Within r²SCAN on r²SCAN+rVV10 geometries, the reaction Si-O + H2 → Si-H + H-O of one molecule with one Si-O bond in vitreous MgSiO3 (at one 1.56 Å bond picked for a low transition state, with the attacked Si bonded to 4 O, and the leaving O to 1 Si and 1 Mg at an angle of 144° to the bond) (remark: barely checked against measurements; a learned potential made the glass; probably about 0.2 eV too low, to judge by coupled cluster on molecules; the search is unsure in glasses with a metal; the attacked bond doesn't fully break) is found to have an energy of the activated complex relative to the free gas and the bare glass of 1.78 eV.
Within r²SCAN on r²SCAN+rVV10 geometries, the reaction B-O + H2S → B-SH + H-O of one molecule with one B-O bond in B- and P-doped silica glass with B:P:Si = 3:2:14 (simulated as Si28B6P4O75) (at one 1.37 Å bond picked for a low transition state, with the attacked B bonded to 3 O, and the leaving O to 1 B and 1 Si at an angle of 118° to the bond) (remark: barely checked against measurements; the glass is a bond-switching model; probably about 0.2 eV too low, to judge by coupled cluster on molecules; the attacked bond doesn't fully break; a higher saddle may lie on the way) is found to have an energy of the activated complex relative to the free gas and the bare glass of 1.32 eV and a transition-state energy above the molecule's lowest state beside the bond of 1.50 eV.
The reaction W-O + NH3 → W-NH2 + H-O of one molecule with one W-O bond in amorphous WO3 (mean over 3 typical bonds) was studied in r²SCAN on r²SCAN+rVV10 geometries (remark: barely checked against measurements; a learned potential made the glass; its cells are open ones, with large voids; probably about 0.2 eV too low, to judge by coupled cluster on molecules; the search is unsure in glasses with a metal; at some sites the attacked bond doesn't fully break), where its energy of the activated complex relative to the free gas and the bare glass equals 0.89 eV.
Within PBE0-D3(BJ) on r²SCAN+rVV10 geometries, the reaction Si-H + NH3 → Si-NH2 + H2 of one molecule with one Si-H bond in hydrogenated amorphous silicon, with 10% H (modelled as H12Si108) (at one 1.5 Å bond picked for a low transition state, with the attacked Si bonded to H at 1.50, Si at 2.35, Si at 2.36 and Si at 2.38 Å, and the leaving H to 1 Si) (remark: barely checked against measurements; a learned potential made the glass; other bonds change too; some cells of the glass have a lower form; probably about 0.2 eV too low, to judge by coupled cluster on molecules; the highest of 2 saddles) is found to have an energy of the activated complex relative to the free gas and the bare glass of 0.76 eV.
The reaction Ta-N + H2 → Ta-H + H-N of one molecule with one Ta-N bond in amorphous Ta3N5 (at one 2.01 Å bond picked as typical, with the attacked Ta bonded to 6 N, and the leaving N to 4 Ta at angles of 87°, 94° and 152° to the bond) was studied in r²SCAN+rVV10 (remark: barely checked against measurements; a learned potential made the glass; probably about 0.2 eV too low, to judge by coupled cluster on molecules; the search is unsure in glasses with a metal; the attacked bond doesn't fully break), where its energy of the activated complex relative to the free gas and the bare glass equals 1.92 eV and its transition-state energy above the molecule's lowest state beside the bond equals 1.61 eV.
Within PBE0-D3(BJ) on r²SCAN+rVV10 geometries, the reaction Ti-O + NH3 → Ti-NH2 + H-O of one molecule with one Ti-O bond in amorphous SrTiO3 (at one 1.77 Å bond picked for a low transition state, with the attacked Ti bonded to 5 O, and the leaving O to 1 Ti and 3 Sr at angles of 91°, 100° and 147° to the bond) (remark: barely checked against measurements; a learned potential made the glass; other bonds change too; probably about 0.2 eV too low, to judge by coupled cluster on molecules; the search is unsure in glasses with a metal; the attacked bond doesn't fully break) is found to have an energy of the activated complex relative to the free gas and the bare glass of 0.40 eV.
The reaction Sn-O + H2 → Sn-H + H-O of one molecule with one Sn-O bond in vitreous ZnSnO3 (lowest found in a search over such bonds) was studied in r²SCAN on r²SCAN+rVV10 geometries (remark: barely checked against measurements; a learned potential made the glass; probably about 0.2 eV too low, to judge by coupled cluster on molecules; the search is unsure in glasses with a metal; reducing the cations instead may be far more favourable; the molecule may have easier ways to react; the attacked bond doesn't fully break; the energy may include a settling of the glass; a higher saddle may lie on the way), where its energy of the activated complex relative to the free gas and the bare glass equals 1.27 eV.
Within r²SCAN+rVV10, the reaction Ge-O + HCl → Ge-Cl + H-O of one molecule with one Ge-O bond in amorphous GeO2 (lowest found in a search over such bonds) (remark: barely checked against measurements; a learned potential made the glass; probably about 0.2 eV too low, to judge by coupled cluster on molecules; a higher saddle may lie on the way) is found to have an energy of the activated complex relative to the free gas and the bare glass of -0.07 eV.